Computed values

1. gas-phase reaction Ir(thd)(cod) → Ir(thd) + cod, cod: 1,5-cyclooctadiene, thd: 2,2,6,6-tetramethyl-3,5-heptanedionato: PBE0-D3(BJ) shortest Ir–C bond distance to the departing ligand in the reactant 2.080 Å, largest Ir-C separation between the centre and the leaving ligand in the reactant 2.093 Å, Σ(Wiberg-Mayer bond orders) to the leaving ligand 2.37, q$_{Bader}$(LG), reactant (LG = leaving group) -0.18 e, vertical electronic dissociation energy (unrelaxed fragments) 678 kJ/mol
2. gas-phase reaction Ir(MeCp)(C2H4)2 → Ir(MeCp)(C2H4) + C2H4: PBE0-D3(BJ) shortest Ir–C bond distance to the departing ligand in the reactant 2.100 Å, largest Ir-C separation between the centre and the leaving ligand in the reactant 2.106 Å, Σ(Wiberg-Mayer bond orders) to the leaving ligand 1.17, q$_{Bader}$(LG), reactant (LG = leaving group) -0.21 e, vertical electronic dissociation energy (unrelaxed fragments) 346 kJ/mol